Simulation summary

Compound	Space group	Method	Result
CsCuTeBr6	C2	r²SCAN + spin-orbit coupling	spin-orbit-induced spin splitting in the valence band 24 meV; SOC-induced conduction-band spin splitting 210 meV
RbKAg2Br4	I222	r²SCAN + spin-orbit coupling	spin-orbit-induced spin splitting in the valence band 0.00 meV; valence-band linear Rashba/Dresselhaus spin-splitting coefficient 0.05 eV Å; SOC-induced conduction-band spin splitting 0.00 meV
Cs6CdBr8	Fm-3m	r²SCAN + spin-orbit coupling	spin-orbit-induced spin splitting in the valence band 0.00 meV; valence-band linear Rashba/Dresselhaus spin-splitting coefficient 0.00 eV Å; SOC-induced conduction-band spin splitting 0.00 meV; spin-splitting strength α in the conduction band 0.00 eV Å
potassium pyrosulfate	C2/c	r²SCAN + spin-orbit coupling	spin-orbit-induced spin splitting in the valence band 0.00 meV; valence-band linear Rashba/Dresselhaus spin-splitting coefficient 0.00 eV Å; SOC-induced conduction-band spin splitting 0.00 meV; spin-splitting strength α in the conduction band 0.00 eV Å
Sr3Sb2Te2S4	R-3m	r²SCAN + spin-orbit coupling	spin-orbit-induced spin splitting in the valence band 0.00 meV; valence-band linear Rashba/Dresselhaus spin-splitting coefficient 0.00 eV Å; SOC-induced conduction-band spin splitting 0.00 meV; spin-splitting strength α in the conduction band 0.00 eV Å
Ba2PtUS6	I4/m	r²SCAN + spin-orbit coupling	spin-orbit-induced spin splitting in the valence band 0.00 meV; valence-band linear Rashba/Dresselhaus spin-splitting coefficient 0.00 eV Å; SOC-induced conduction-band spin splitting 0.00 meV; spin-splitting strength α in the conduction band 0.00 eV Å
C8H11Cl2CuN2	P-1	r²SCAN + spin-orbit coupling	spin-orbit-induced spin splitting in the valence band 0.00 meV; valence-band linear Rashba/Dresselhaus spin-splitting coefficient 0.00 eV Å; SOC-induced conduction-band spin splitting 0.00 meV; spin-splitting strength α in the conduction band 0.00 eV Å
Ba3MgGe2O8	P-3m1	r²SCAN + spin-orbit coupling	spin-orbit-induced spin splitting in the valence band 0.00 meV; valence-band linear Rashba/Dresselhaus spin-splitting coefficient 0.00 eV Å; SOC-induced conduction-band spin splitting 0.00 meV; spin-splitting strength α in the conduction band 0.00 eV Å
KSr2SbBr8	P2/m	r²SCAN + spin-orbit coupling	spin-orbit-induced spin splitting in the valence band 0.00 meV; valence-band linear Rashba/Dresselhaus spin-splitting coefficient 0.00 eV Å; SOC-induced conduction-band spin splitting 0.00 meV; spin-splitting strength α in the conduction band 0.00 eV Å
BaAg2SnF8	P2/m	r²SCAN + spin-orbit coupling	spin-orbit-induced spin splitting in the valence band 0.00 meV; valence-band linear Rashba/Dresselhaus spin-splitting coefficient 0.00 eV Å; SOC-induced conduction-band spin splitting 0.00 meV; spin-splitting strength α in the conduction band 0.00 eV Å
RbK3Cu2As2	Pm	r²SCAN + spin-orbit coupling	spin-orbit-induced spin splitting in the valence band 0.00 meV; SOC-induced conduction-band spin splitting 0.00 meV; spin-splitting strength α in the conduction band 0.07 eV Å
C20H5F5	P-1	r²SCAN + spin-orbit coupling	spin-orbit-induced spin splitting in the valence band 0.00 meV; valence-band linear Rashba/Dresselhaus spin-splitting coefficient 0.00 eV Å; SOC-induced conduction-band spin splitting 0.00 meV; spin-splitting strength α in the conduction band 0.00 eV Å
AcAgOSe	P4/nmm	r²SCAN + spin-orbit coupling	spin-orbit-induced spin splitting in the valence band 0.00 meV; valence-band linear Rashba/Dresselhaus spin-splitting coefficient 0.00 eV Å; SOC-induced conduction-band spin splitting 0.00 meV; spin-splitting strength α in the conduction band 0.00 eV Å
Na2SiP2	Ibam	r²SCAN + spin-orbit coupling	spin-orbit-induced spin splitting in the valence band 0.00 meV; valence-band linear Rashba/Dresselhaus spin-splitting coefficient 0.00 eV Å; SOC-induced conduction-band spin splitting 0.00 meV; spin-splitting strength α in the conduction band 0.00 eV Å
SrAc2S4	I-42d	r²SCAN + spin-orbit coupling	spin-orbit-induced spin splitting in the valence band 0.00 meV; SOC-induced conduction-band spin splitting 0.00 meV
C9H12INO3	P2_1	r²SCAN + spin-orbit coupling	spin-orbit-induced spin splitting in the valence band 62 meV; SOC-induced conduction-band spin splitting 30 meV